Calculated properties

CaScPt₂Al (I4̄m2, #119), neutral Ca on the Sc site (Ca_Sc), 45-atom cell, μ_i = μ_i(pure element); r²SCAN+SOC (remark: doubtful: it includes the strain energy of another functional's geometry); ΔE_f: 1.40 eV
ScMnGe (P31m, #157), neutral missing Sc atom (v_Sc), 27-atom cell, μ_i = μ_i(pure element); DFT (r2SCAN); ΔE_f: 3.51 eV
SnPt₃Se₈ (P3̄m1, #164), neutral missing Pt atom (v_Pt) (site 2 of 2), 36-atom cell, μ_i = μ_i(pure element); HSE06+D3(BJ) (remark: doubtful: it includes the strain energy of another functional's geometry); ΔE_f: 4.28 eV
NaSrGaF₆ (P312, #149), neutral interstitial O (Oᵢ), 27-atom cell, μ_i = μ_i(pure element); DFT (LDA) (remark: doubtful: it includes the strain energy of another functional's geometry); ΔE_f: 1.95 eV
Hf₃Co₂Ga₄ (P3, #143), neutral Ga on the Hf site (Ga_Hf), 27-atom cell, μ_i = μ_i(pure element); SevenNet-0 (machine-learned potential) (remark: doubtful: it relaxed to a cell whose proportions differ from the given one's by over 8%); ΔE_f: 0.99 eV
Al₃As₂Sb (Pm, #6), neutral missing As atom (v_As) (site 1 of 4), 48-atom cell, μ_i = μ_i(pure element); r²SCAN+D3(BJ)-ATM (remark: doubtful: it includes the strain energy of another functional's geometry); ΔE_f: 4.29 eV
PtPd₂Cu₉ (P4/mmm, #123), neutral missing Cu atom (v_Cu) (site 2 of 4), 48-atom cell, μ_i = μ_i(pure element); hybrid DFT (HSE06) (remark: doubtful: it includes the strain energy of another functional's geometry); ΔE_f: 1.20 eV
CaZnTeO₅ (C2/c, #15), neutral missing Zn atom (v_Zn), 32-atom cell, μ_i = μ_i(pure element); hybrid DFT (HSE06) (remark: doubtful: it includes the strain energy of another functional's geometry); ΔE_f: 7.63 eV
Cd₆SSe₅ (Cmmm, #65), neutral interstitial H (Hᵢ), 24-atom cell, μ_i = μ_i(pure element); PET-MAD-S 1.6 (machine-learned potential); ΔE_f: 0.60 eV
In₄NP₂As (Pm, #6), neutral missing In atom (v_In) (site 1 of 4), 32-atom cell, μ_i = μ_i(pure element); r²SCAN+D3(BJ)-ATM+SOC (remark: doubtful: it includes the strain energy of another functional's geometry); ΔE_f: 3.53 eV
SnGe₆Si (Cm, #8), neutral missing Si atom (v_Si) (next to 4 Ge), 48-atom cell, μ_i = μ_i(pure element); optB86b-vdW (remark: doubtful: it includes the strain energy of another functional's geometry); ΔE_f: 1.48 eV
TaNbMo₅P₇ (P3m1, #156), neutral interstitial H (Hᵢ), 42-atom cell, μ_i = μ_i(pure element); PET-MAD-S 1.6 (machine-learned potential); ΔE_f: 0.16 eV